Within DFT-PBE, the point defect S$_{i}^{0}$ in WSn$_3$S$_8$ [#166] (supercell size: 24 atoms) is found to have a maximum atomic displacement in the host lattice of 1.049 Å.